## gas-phase reaction BH2(NEt2) → BH3 + EtN=CHMe
transition-state theory on CCSD(T)//PBE0-D3(BJ) results
remark: not checked against measurements; the saddle lies below the separated products
log10 of the high-pressure rate constant in s⁻¹ (200 °C): -10.4
log10 of the high-pressure rate constant in s⁻¹ (300 °C): -6.2
log10 of the high-pressure rate constant in s⁻¹ (400 °C): -3.2

## the gas-phase dissociative electron attachment e⁻ + MgCl(SMe) → Mg(SMe)⁻ + Cl
PBE0-D3(BJ)//ωB97X-D3(BJ) results
remark: not checked against measurements
thermochemical threshold energy at 0 K: 3.31 eV